First-principles data

| Crystal | Symmetry | Method | Remark | Result |
|---|---|---|---|---|
| Cs2AlH5 | P4/mmm | r2SCAN | - | orientationally averaged effective hole mass (harmonic average) 1.048 mₑ |
| ordered AgCdI1.5Cl1.5 | Cm | r2SCAN | doubtful | orientationally averaged effective hole mass (harmonic average) 0.864 mₑ |
| ordered ZrS1.5Se0.5 | Pm | r²SCAN+rVV10 | - | orientationally averaged effective hole mass (harmonic average) 0.756 mₑ |
| ordered In0.2Al0.8Sb0.4P0.6 | Cm | PBEsol+D3(BJ) | doubtful | orientationally averaged effective hole mass (harmonic average) 0.355 mₑ |
| Rb2PdO2 | Immm | PBEsol | - | orientationally averaged effective hole mass (harmonic average) 1.621 mₑ; shear modulus (VRH average) 25.69 GPa; polycrystalline Young's modulus (Hill) 67.31 GPa; VRH Poisson's ratio 0.310; longitudinal wave velocity of the polycrystalline aggregate 3.990 km/s |
| MgZnGeSe4 | I-4 | r2SCAN | - | orientationally averaged effective hole mass (harmonic average) 0.434 mₑ; shear modulus (VRH average) 21.73 GPa; polycrystalline Young's modulus (Hill) 54.85 GPa; elastic modulus C11 57.05 GPa; elastic modulus C12 30.85 GPa; elastic modulus C13 29.10 GPa |
| SrTlO6I | P312 | r²SCAN+D3(BJ)-ATM | doubtful | orientationally averaged effective hole mass (harmonic average) 5.643 mₑ |
| Al2PSbO8 | Cmmm | r2SCAN | - | orientationally averaged effective hole mass (harmonic average) 1.461 mₑ |
| Y2BiSbSe6 | Pm | WC | - | orientationally averaged effective hole mass (harmonic average) 0.821 mₑ |
| BaBe2P2 | P-3m1 | r2SCAN | - | orientationally averaged effective hole mass (harmonic average) 0.289 mₑ |
| ordered KGa0.5In0.5O2 | P2/m | LDA | doubtful | orientationally averaged effective hole mass (harmonic average) 1.325 mₑ |
| InGaTe2S | Cm | EV93 | - | orientationally averaged effective hole mass (harmonic average) 0.419 mₑ |
| Cs2SrZn2S4 | C2/m | PBEsol | doubtful | orientationally averaged effective hole mass (harmonic average) 0.818 mₑ |
| Pb3CdSnS5 | R3m | r²SCAN+rVV10 | - | orientationally averaged effective hole mass (harmonic average) 0.258 mₑ |
| AgMgBO3 | P-1 | r2SCAN | doubtful | orientationally averaged effective hole mass (harmonic average) 2.377 mₑ |
| Ba2SrAl2As4 | C2/m | r2SCAN | - | orientationally averaged effective hole mass (harmonic average) 0.590 mₑ; shear modulus (VRH average) 23.92 GPa; polycrystalline Young's modulus (Hill) 59.90 GPa; VRH Poisson's ratio 0.252; longitudinal wave velocity of the polycrystalline aggregate 3.941 km/s |